Computed values

formula & space group & case & functional & remark & result \\
\hline
Ga6Sb5As & P3m1 & - & PBE0 & doubtful: the step to a band edge, which was taken from another method's bands, may not hold here & computed smallest direct gap 0.767 eV \\
MoB4 & Immm & - & MACE-MPA-0 (machine-learned potential) & - & volume 8.6 Å³ per atom \\
MnFePtPd9 & P3m1 & - & PET-OMat-S (machine-learned potential) & without LO-TO splitting & top optical phonon 218 cm⁻¹ \\
ordered Sn0.5Si0.5O2 & Pmn2_1 & -0.5% biaxial strain in the (001) plane & rigid-ion Morse (force field) & - & energy relative to the unstrained cell 0.617 meV/atom; mean in-plane stress, positive in tension -1.985 GPa \\
AlGa5P6 & Cm & -3% uniaxial strain along [010], other dimensions held & GGA-PBE & - & mean distance to the nearest neighbour 2.350 Å; shortest distance from P to its first shell of neighbours 2.348 Å; longest distance from P to its first shell of neighbours 2.372 Å \\
ordered HgSe0.4Te0.6 & I-4m2 & - & PET-OMAD-S (machine-learned potential) & - & energy of formation -0.15 eV per atom \\
AlGaInP3 & P3m1 & -1% biaxial strain in the (0001) plane & PBE+D3(BJ) & - & computed smallest direct gap 1.030 eV \\
SnZrSr2O6 & Pmm2 & - & rigid-ion Morse (force field) & doubtful & shear modulus (Hill average) 97.43 GPa; Young's modulus (Hill average) 245.0 GPa; Poisson's ratio (Hill average) 0.257; longitudinal speed of sound in a polycrystal 7.217 km/s; transverse speed of sound in a polycrystal 4.125 km/s; elastic Debye temperature 566.8 K \\